compound & theory & d$_{TS}$(Ta-N), breaking bond [angstrom] & modulus of the imaginary harmonic frequency of the transition structure on a rigid slab [cm^-1] & net adsorbate charge at the transition state from Bader analysis [e] & ZPE(TS) − ZPE(reactant state) [eV] \\
\hline
TaNI$_{2}$(a) → TaI$_{2}$(a) + N(a) step on an ε-TaN(10$\bar{1}$1) slab terminated by N & rev-vdW-DF2 & 3.39 & 84 & -0.98 & -0.03 \\